First-principles data

S6SeSn4Te in P3m1, no. 156, Sb substitutional on Sn (site 4 of 4), 1 in 16 by rVV10 -> substitution energy 0.81 eV
pyrite iridium dioxide, Co substitutional on Ir, 1 in 16 by r2SCAN meta-GGA -> substitution energy -0.59 eV
AsBe2P3Sn2 in C2, no. 5, Pb substitutional on Sn, 1 in 12 by N12 -> substitution energy 1.03 eV
tantalum vanadium molybdenum carbide Ta4VMoC4 in P-1, no. 2, Sc substitutional on Ta (site 2 of 2), 1 in 12 by r²SCAN+SOC (remark: doubtful: it includes the strain energy of another functional's geometry) -> substitution energy -0.29 eV
strontium calcium germanide SrCaGe in P31m, no. 157, Ba substitutional on Sr, 1 in 9 by HSE06 hybrid DFT -> substitution energy 0.07 eV
HfS3 (hafnium trisulphide) in P21/m, no. 11, Zn substitutional on S (site 2 of 3), 1 in 24 by r²SCAN+SOC (remark: doubtful: it includes the strain energy of another functional's geometry) -> substitution energy 0.85 eV
perovskite zinc metagermanate in Pnma, no. 62, Cu substitutional on Zn, 1 in 8 by r²SCAN+rVV10 -> substitution energy 2.29 eV
magnesium cadmium zinc selenide MgCdZnSe3 in Imm2, no. 44, Ga substitutional on Zn, 1 in 5 by GGA-PBEsol -> substitution energy 1.09 eV
rock-salt gallium(II) telluride, I substitutional on Te, 1 in 16 by rMS-RPBEl (remark: doubtful: it includes the strain energy of another functional's geometry) -> substitution energy 0.47 eV
Pt-Ni-Cu-Al compound PtNi2CuAl4 in P4mm, no. 99, Zn substitutional on Al (next to 6 Al and 8 Ni), 1 in 16 by r²SCAN+SOC -> substitution energy 0.79 eV
damiaoite (In2Pt), Hg substitutional on In, 1 in 16 by HSE06 hybrid DFT -> substitution energy 0.73 eV
V-Ir-Co compound VIr2Co in P4/mmm, no. 123, Nb substitutional on vanadium, 1 in 8 by MS1 (remark: doubtful: it includes the strain energy of another functional's geometry) -> substitution energy 0.02 eV